DFT results

r2SCAN run on Zr5GeSb3 (space group P63/mcm), r2SCAN structure finished: average Fermi velocity = 3.94 ×10⁵ m/s
binary-encounter-Bethe (BEB) theory on Hartree-Fock orbitals with an ωB97M-V threshold run on gaseous CuFCl, name: chlorofluorocopper (remark: not checked against measurements; Hartree-Fock's electronic state may differ from DFT's) finished: peak value of the total electron ionisation cross-section Q_ion = 6.74 Å², electron energy at the ionization cross section maximum = 88 eV
optB88-vdW//rev-vdW-DF2 run on an adlayer of atomic C on Al-terminated Al3Ti(110), 1.4 nm² cell (remark: not checked against measurements) finished: mean energy of formation per adsorbate from CH₄(g) and H₂(g) at 0.7 per nm² = 2.05 eV
RPBE on r²SCAN+rVV10 geometries run on single Fe adatom on a free-standing pristine 1T-TiS₂ monolayer (remark: the same calculation in r2SCAN+rVV10 missed its lab check) finished: depth of the deepest binding site below the free-atom energy (positive if bound) = 3.76 eV, energy at the top of the pass-through barrier, relative to the atom far from the sheet = -1.92 eV
r2SCAN run on non-crystalline In–Ga–Zn oxide with [In]:[Ga]:[Zn] = 1:1:4, O atom (bonded to 1 In, 1 Ga and 1 Zn; 3.31 Å from the defect) at an O vacancy (charge +2; the missing O was bonded to 1 In and 3 Zn; nearest metals In at 2.0 Å, Zn at 2.4 Å, Zn at 2.4 Å, Zn at 2.5 Å and Zn at 3.1 Å) (remark: such values missed their lab check; a learned potential made the glass) finished: oxygen-17 quadrupolar coupling C_Q = 4.84 MHz, quadrupolar asymmetry = 0.14
r²SCAN + a Boltzmann size-effect model run on rhombohedral SrCu₂Ga intermetallic (space group R3̄m, rhombohedral), monocrystalline with (112̄0) top facet, current flow in the plane of that facet and normal to [11̄01̄], zero surface specularity (remark: not checked against measurements; its bulk resistivity comes from a calculation that missed its lab check) finished: electrical resistivity at T = 295 K for a square cross-section interconnect line with 5 nm width = 60.2 uOhm cm, electrical resistivity at T = 295 K for a square cross-section interconnect line with 10 nm width = 40.4 uOhm cm, electrical resistivity at T = 295 K for a square cross-section interconnect line with 20 nm width = 30.9 uOhm cm
r²SCAN+rVV10 run on α-cristobalite SiO₂(101) slab terminated with F at an areal density of 4.9 nm⁻², etch step (*O)3SiF + CH3F(g) → (*O)2SiF2 + *OCH3 (CH3F breaking the Si-O back bond), A_cell = 1.63 nm² (remark: charges from the smooth valence density) finished: Σq_Bader (gas-derived atoms, TS) = -0.10 e, sum of the Bader charges of the atoms from the gas phase (products adsorbed) = -0.22 e
HSE06 run on monoclinic hafnium oxide (space group P2₁/c, monoclinic), hydrogen–carbon defect pair (Hᵢ–C_O), O site surrounded by 3 Hf atoms averaging 2.08 Å away, m_tot(q = +3) = 0 μB, m_tot(q = +2) = 1 μB, q = +2 not in its ground-state configuration (remark: it has rearranged away from the named sites; one charge is never the lowest (negative U); the host also self-traps holes; such values missed their lab check) finished: photoluminescence linewidth at 0 K for recombination of a valence-band hole with the defect in charge state +2 = 0.52 eV
HSE06//r²SCAN+rVV10 run on ML-MoS₂ with a substitutional Cl density of 1.4 nm⁻² on S sites, 1.40 nm² slab cell finished: modification-induced vacuum level shift, measured against the potential deep inside the slab = -0.10 eV
ωB97M-V/SMD//B3LYP-D4 run on the aqueous cleavage of the Ge-Ge bond of GeF3-GeH3 (a cluster model of germanium) by HF, 3 further explicit waters, etchant at 1 mol/L, associative path (remark: this method missed its lab check; ωB97M-V's barriers for Ge and SiGe are far above those from measured etch rates) finished: overall free-energy barrier ΔG‡ (25 °C, largest climb from the reactants or any earlier minimum) = 185.6 kJ mol⁻¹, per-bond log10 TST rate (rate in s⁻¹) for 1 M etchant at T = 25 °C = -19.7, log10 of the bimolecular Eyring rate constant per bond (L mol⁻¹ s⁻¹, 25 °C, dilute limit) = -19.7
rev-vdW-DF2 run on the reaction CH3CCHCCH2* → CH2CCHCCH2* + H* on Al/Sc-terminated Al3Sc(111) finished: breaking C-H bond distance at the TS = 1.65 angstrom, absolute value of the transition-state imaginary frequency, frozen slab = 1042 cm⁻¹, net charge on the adsorbate at the saddle point (Bader partitioning) = -2.70 e, change in forward activation energy on including zero-point energy = -0.17 eV
transition-state theory on r²SCAN+rVV10 run on bare C54-phase TiSi₂(001), reaction MoO2Cl2 → MoO2Cl* + Cl* at a full inhibitor layer of butanal (bound by butanal → C4H7O* + H*; 3.8 per nm²), less one molecule per cell,, 1.57 nm² slab cell, gas phase at 10 Pa (remark: not checked against measurements; an unconfirmed saddle; other bonds change too; the inhibitors move aside, over an unknown barrier; the slab has a lower form; with estimated vibrations) finished: log10 of the rate constant of the reverse reaction in s⁻¹ at 400 °C = 2.0
transition-state theory on optB88-vdW//r²SCAN+rVV10 run on W (110), bare, reaction [C5H7O2]* + MoCl5 → Cl* + [C5H7O2]MoCl4* at a full inhibitor layer of acetylacetone (enol) (bound by Hacac → C5H7O2* + ½ H2; 2.7 per nm²), 1.48 nm² slab cell, gas phase at 10 Pa (remark: not checked against measurements; a lower path may exist; from a constrained structure, not a true saddle; other bonds change too; the product can fall back, so it assumes a further step that takes 1 s; the top may be a constrained point on the way into the layer; with estimated vibrations) finished: log10 of the net rate per site in s⁻¹ at 250 °C, for this reaction in the absence of competing ones = -0.6, log10 of the net rate per site in s⁻¹ at 400 °C, for this reaction in the absence of competing ones = -3.6, log10 of the net rate per site in s⁻¹ at 550 °C, for this reaction in the absence of competing ones = -5.5
transition-state theory on RPBE with r²SCAN+rVV10's prefactor run on isolated Cu adatom at an Mg-alloyed A-type step edge on Cu(111) (Mg in alternate edge sites) (remark: the same calculation in r2SCAN+rVV10 missed its lab check on barriers; the adatom is metastable, as it's lower once it enters or rearranges the surface; the added element's arrangement is assumed) finished: per-path rate constant for hopping along the foot of the step at 25 °C = 1.5e+07 s⁻¹, per-path rate constant for hopping along the foot of the step at 100 °C = 1.8e+08 s⁻¹, per-path rate constant for hopping along the foot of the step at 250 °C = 2.9e+09 s⁻¹, per-path rate constant for hopping along the foot of the step at 400 °C = 1.4e+10 s⁻¹
r²SCAN-D4//ωB97X-D3(BJ) run on gaseous Mo(PhEt)(CO)⁻, doublet, anion of: carbonyl(ethylbenzene)molybdenum finished: change in electronic energy from doublet to quartet = 0.27 eV
PBEsol (partly with r²SCAN force constants) + T-matrix and Boltzmann transport run on diamond cubic Si (space group Fd-3m), F on Si's site, neutral, 1 unpaired electron, F relaxed off the site, like an interstitial beside a vacancy, 1e20 defects/cm³ (remark: the same calculation in r2SCAN missed its lab check; leaves out scattering by the defect's spin or reorientation; rough, as its spin state depends on the k-points; rough, as an atom is too loosely held to be harmonic) finished: lattice contribution to thermal conductivity at 300 K including boundary scattering with Lb = 20 nm = 9.76 W/m-K, lattice contribution to thermal conductivity at 300 K including boundary scattering with Lb = 100 nm = 15.1 W/m-K, lattice contribution to thermal conductivity at 300 K including boundary scattering with Lb = 1000 nm = 19.5 W/m-K
RPBE//rev-vdW-DF2 run on loss of hydrogen from SiH₂N(C(CH₃)(NCH₃))(CH₃)* to form SiHN(C(CH₃)(NCH₃))(CH₃)* and H* on the Si-terminated (111) facet of CoSi₂ finished: Ea from the adsorbed reactant = 0.45 eV
rev-vdW-DF2 run on RuO2 adsorbed on Ru(0001) precovered with 3.9 O per nm², 1.02 nm² cell (remark: the layer rearranges into a higher form than its reference, and a lower one may exist) finished: nearest-neighbor distance from adsorbate Ru to surface Ru = 2.38 angstrom, shortest O–Ru bond length between adsorbate and surface = 1.98 angstrom, length of the longest Ru-O bond within the adsorbed species = 1.87 angstrom
G₀W₀@r²SCAN + r²SCAN relaxation energies run on sellaite (magnesium fluoride), carbon on the fluorine site (C_F) (remark: an unsure finite-size correction; the host's gap may be too narrow; not converged with the cell's size; not checked against measurements) finished: (+2/+3) triple donor level above the valence band = 4.77 eV
ωB97M-V//ωB97X-D3(BJ) run on the gas-phase dissociation MoO2H⁻ → MoO2⁻ + H (remark: not checked against measurements) finished: fragmentation energy at 0 K = 3.27 eV
LDA run on polar orthorhombic (Pca21) Hf₀.₅Zr₀.₅O₂ with Mg on 3.12% of the cation sites and compensating vacancies on 1.56% of the O sites, on a (111) polar-phase template at -3% epitaxial strain, in its own energetically favored orientation, one Zr₁₆Hf₁₅MgO₆₃ quasirandom configuration (remark: not checked against measurements) finished: total energy relative to the ferroelectric orthorhombic (Pca2_1) film = 0.0 meV per formula unit
ωB97X-D3(BJ) run on activated complex through which SiH₄ oxidatively adds to RhCl(PF₃) in the gas phase to yield RhH(SiH₃)Cl(PF₃), on the triplet potential energy surface, elementary step 2 of 2 finished: Si-H bond length (bond that breaks during the reaction) = 3.49 angstrom, Mayer bond order of the reaction's scissile Si–H bond = 0.00, Rh–Si distance (bond formed in the reaction) = 2.31 angstrom, MBO of the Rh–Si bond that forms in the reaction = 1.00, Rh–H distance (bond formed in the reaction) = 1.67 angstrom, MBO of the Rh–H bond that forms in the reaction = 0.85
PBEsol on rescaled r²SCAN geometries run on tetragonal copper dialuminide (space group I4/mcm, tetragonal), free-standing wire, 1 nm across and running along [100],, longitudinal transport at 300 K, one 33-atom Al₂₂Cu₁₁ unit per period (remark: not checked against measurements; partly reconstructed from the ideal cut) finished: G_ball (ΔEF = -0.2 eV) = 5.96 G₀, G_ball (ΔEF = -0.1 eV) = 5.70 G₀, G_ball (ΔEF = +0.1 eV) = 4.25 G₀, G_ball (ΔEF = +0.2 eV) = 3.91 G₀
B2GP-PLYP-D3(BJ)//ωB97X-D3(BJ) run on gas-phase dissociative ionization e⁻ + InMe2(NHMe) → InMe(NHMe)⁺ + CH3 + 2 e⁻ (remark: not checked against measurements) finished: thermochemical reaction threshold ΔE(0 K) = 8.75 eV
PBEsol run on cubic cobalt (space group Fm3̄m, cubic), unsupported 1.2-nm-thick nanosheet with (111) faces, made, 6-layer slab finished: density of states at the Fermi level = 0.855 states/(eV atom)
RPBE run on Sn substituting for Al at the Σ5 (310)[001] symmetric tilt grain boundary in CsCl-type RuAl, 1.18 solute atoms per nm² (remark: not checked against measurements) finished: ΔE_seg, most stable site, referenced to the like site in bulk RuAl (negative for binding) = -0.13 eV
ωB97M-V//ωB97X-D3(BJ) run on gas-phase dissociation GeMe3Br → GeMe2Br + CH3 (remark: not checked against measurements) finished: bond dissociation energy (BDE) at 0 K = 3.38 eV
CCSD(T)//PBE0-D3(BJ) run on gas-phase reaction Mg(acac)2 → Mg(acac) + acac, acac: acetylacetonato (remark: not checked against measurements) finished: ΔH_diss(298 K) of the bond = 526.4 kJ mol⁻¹
HSE06 on r²SCAN geometries run on amorphous indium-zinc oxide (1:5 In:Zn), O atom (neighbours Zn at 1.91 Å (which has 4 O), Zn at 1.92 Å (4 O), Zn at 1.92 Å (4 O); 2.51 Å from the defect) with the most spin in its sphere at interstitial H (charge 0; as H on metal; nearest metals Zn at 1.7 Å, Zn at 1.8 Å, Zn at 2.1 Å, Zn at 3.0 Å and Zn at 3.1 Å) (remark: a learned potential made the glass; the structure isn't a minimum in HSE06; this form is never the stable one in HSE06) finished: site-projected s spin magnetisation (PAW sphere) = 0.004 electrons, spin-up minus spin-down p occupancy of the atom's PAW sphere = 0.176 electrons
rev-vdW-DF2 run on adlayer of Cp on Si-terminated tetragonal MoSi2(112), slab cell with a surface area of 1.24 nm² (remark: not checked against measurements; the surface itself rearranges; a forced packing, past saturation) finished: mean energy of formation per adsorbate from CH₄(g) and H₂(g) at 5.6 per nm² = 5.97 eV
r²SCAN-D4//ωB97X-D3(BJ) run on the gas-phase ligand exchange Nb(CH3)3Cl2 + AlH3 → NbH(CH3)2Cl2 + AlH2(CH3) (remark: not checked against measurements) finished: 298 K reaction enthalpy = -12.9 kJ mol⁻¹
LDA on r²SCAN+rVV10 geometries run on (100) 180° domain wall in tetragonal PbTiO₃, with a and b clamped to SrTiO3 (remark: not checked against measurements; may not be converged with the cell's length) finished: Ea for one-step motion of the whole domain wall, per unit area = 94.9 mJ/m²